Calculated properties

Crystal	Symmetry	System	Method	Remark	Result
rhombohedral Cd4MgSe2Te3	R3m, rhombohedral	-	GGA-PBEsol	-	electron band mass 0.07 m₀
Cs2PdBi2	Cmcm	-	HSE	-	unit-cell parameter a 7.889 Å; length of lattice vector b 15.28 Å; c-axis lattice parameter 7.041 Å; density 6.185 g/cm^3; mean nearest-neighbour (NN) spacing 3.142 Å
rhombohedral SSn5Te4	R3m, rhombohedral	+3% (11-20) biaxial strain	SevenNet-l3i5 (machine-learned potential)	-	volume per atom 33 A^3/atom
tetragonal Cr-Ga compound CrGa3	I4/mmm, tetragonal	-	GGA-PBEsol	not the ground state	volume per atom 14 A^3/atom
monoclinic SSc5Se4Si	C2/m, monoclinic	ε_biax = -3% in the (001) plane, all other strains zero	r²SCAN	-	mean nearest-neighbour (NN) spacing 2.599 Å; d_min(Si–first shell) 2.610 Å; longest Si bond length in the first coordination shell 2.643 Å
ZrGaMg2	I4/mmm	-	PET-OMAD-S (machine-learned potential)	-	bulk modulus 59 GPa
hexagonal tantalum molybdenum telluride (TaMo2Te6)	P-6m2, hexagonal	-	HSE	-	calculated bandgap 0.0 eV
cubic Ca-Zr-Ir-Al compound CaZrIrAl	F-43m, cubic	-	MACE-MPA-0 (machine-learned potential)	-	longitudinal wave speed cL in a polycrystal 5.350 km s⁻¹; polycrystalline transverse sound velocity 2.749 km s⁻¹; θD^el 347.8 K
monoclinic sodium silver indium selenide (NaAgIn2Se4)	C2, monoclinic	-	MS0	-	calculated bandgap 1.0 eV
trigonal Mo-W compound Mo4W5	P-3m1, trigonal	-	GGA-PBEsol	-	volume per atom 16 A^3/atom
orthorhombic Br3F	Cmc2_1, orthorhombic	at a pressure of 4 GPa	HSE06+D3	-	unit-cell parameter a 6.439 Å; length of lattice vector b 8.084 Å; c-axis lattice parameter 7.183 Å; density 4.596 g/cm^3; mean nearest-neighbour (NN) spacing 2.114 Å; d_min(Br–first shell) 1.882 Å
tetragonal Ca-Au-In compound CaAu4In2	I4/mmm, tetragonal	-	r²SCAN	-	volume per atom 21 A^3/atom